Simulation summary

compound & space group & system & theory & result \\
\hline
Fe$_5$Co$_3$Ni$_2$ & Cmmm, orthorhombic & - & GGA-PBE & density of states at the Fermi energy 1.062 states/eV per atom; spin polarisation in the vicinity of the Fermi level -72.44 %; highest spin moment of any atom 2.771 Bohr magnetons \\
PtCo$_3$GeSi$_3$ & Pm, monoclinic & - & GGA-PBEsol & density of states at the Fermi energy 0.326 states/eV per atom \\
ordered PtGe$_{0.25}$Si$_{0.75}$ & Pm, monoclinic & at 16 GPa & r²SCAN & density of states at the Fermi energy 0.206 states/eV per atom \\
CaGa$_2$ & R$\bar{3}$m, rhombohedral & - & GGA-PBEsol & density of states at the Fermi energy 0.601 states/eV per atom \\
disodium disulfide & F$\bar{4}$3m, cubic & - & PBE+D3(BJ) & density of states at the Fermi energy 3.657 states/eV per atom; avg. Fermi velocity v$_F$ 1.201 10⁵ m/s; energy relative to the P$\bar{6}$2m phase 832.8 meV per atom \\
WTiO$_4$ & Cmmm, orthorhombic & +1% biaxial strain in the (010) plane & GGA-PBE & density of states at the Fermi energy 0.659 states/eV per atom; total energy per atom referenced to zero strain 4.047 meV per atom; half-trace of the in-plane stress tensor (compression negative) 5.688 GPa \\
PbRuO$_3$ & Pm$\bar{3}$m, cubic & at 7.5 GPa & GGA-PBE & density of states at the Fermi energy 0.537 states/eV per atom; spin polarisation in the vicinity of the Fermi level -8.53 %; highest spin moment of any atom 1.033 Bohr magnetons \\
Fe$_2$CoNi & P4/mmm, tetragonal & - & GGA-PBEsol & density of states at the Fermi energy 1.110 states/eV per atom; avg. Fermi velocity v$_F$ 3.077 10⁵ m/s; highest spin moment of any atom 2.524 Bohr magnetons \\